At the LAK on r²SCAN geometries level, a Ga atom (neighbours O at 1.82, 1.84 and 1.87 Å; H at 1.59 Å; nearest metal In at 2.87 Å; 1.59 Å from the defect) at an O vacancy holding one H (charge -1; as H on metal; the missing O was bonded to 1 In, 2 Ga and 1 Zn; nearest metals Ga at 1.8 Å, Ga at 2.1 Å, In at 2.3 Å, Zn at 2.4 Å and In at 3.7 Å) in glassy InGaZnO4 (remark: such values missed their lab check; a learned potential made the glass; metals trap two of the electrons, and in HSE06 such forms are almost never as stable as charge +1) shows a NQCC C_Q for Ga-71 of 16.6 MHz and an electric field gradient asymmetry parameter of 0.58.